Simulation summary

| formula | symmetry | system | theory | remark | electron band mass [m₀] |
|---|---|---|---|---|---|
| CaZn2TeO6 | R3 | - | TASK | - | 0.42 |
| monoclinic In2Al2BAs2P3 | No. 8 | - | PBEsol | - | 0.38 |
| rhombohedral H3OBr | No. 160 | 2D slab, 3-layer-thick film | LDA | - | 0.45 |
| monoclinic PtPdS4 | No. 12 | - | LDA | doubtful | 0.50 |
| LaLuTa2N4O2 | Fmm2 | - | PBEsol | - | 0.43 |
| rhombohedral GeHfO3 | No. 160 | - | r²SCAN | - | 0.65 |
| triclinic MoOBr3Cl | No. 1 | - | r²SCAN+rVV10 | - | 1.01 |
| rhombohedral NaLi5O6 | No. 155 | - | HSE06 | - | 0.67 |
| orthorhombic TiSnSi2O8 | No. 47 | - | revTPSS | - | 0.87 |
| monoclinic Cd5HgS5Se | No. 6 | - | r²SCAN | - | 0.11 |
| triclinic Mo4S6TeSe | No. 1 | - | rev-vdW-DF2 | - | 0.69 |
| monoclinic KMgSbBr2Cl4 | No. 5 | - | OFR2 | doubtful | 1.08 |
| Pb7Se6Te | C2/m | - | LDA | - | 0.12 |
| Al3BP3As | Pmm2 | - | PBEsol | - | 0.39 |
| trigonal YCuS2 | No. 156 | - | vdW-DF-cx | - | 0.71 |
| rhombohedral KInSbH | No. 160 | - | PBEsol | - | 0.07 |
| rhombohedral Cd2HgZn2Se5 | No. 160 | - | r²SCAN+D4 | - | 0.07 |
| monoclinic ZnCdHg4Se2Te4 | No. 5 | - | r²SCAN | - | 0.36 |
| Ba2CaB2S6 | C2/m | - | MS2 | - | 0.81 |
| SnPt3S8 | P2/m | - | HSE12s | - | 0.49 |
| orthorhombic Ga2AlP2Sb | No. 44 | - | MVS | - | 0.35 |
| rhombohedral CdSbO3 | No. 146 | - | PBEsol | - | 1.31 |
| Cs3KAc4Cl16 | R-3m | - | PBEsol | - | 0.95 |
| tetragonal GaAl4As2Sb3 | No. 119 | - | PBEsol | doubtful | 0.18 |